Computed values

Q: What does r²SCAN give for a selenium divacancy in zinc-blende ZnSe (ground-state configuration in each charge state) (remark: the pair may not be bound; not checked against measurements)?
A: The lowest principal value of the defect elastic dipole, q = +4, Fermi energy at the valence-band maximum (expansion positive) is 22.1 eV, the intermediate principal component of the defect elastic dipole in charge state +4, Fermi energy at the valence-band maximum, positive for a defect that expands the host is 23.1 eV and the P<sub>max</sub>(q = +4, E<sub>F</sub> = E<sub>VBM</sub>), largest eigenvalue of the elastic dipole tensor (positive = expansion) is 23.5 eV.

Task: estimate the PBEsol result for a single Na atom adsorbed on Ru(0001) (remark: the same calculation in r2SCAN+rVV10 missed its lab check on barriers).
Answer: E<sub>d</sub> (hopping, easiest direction) 0.011 eV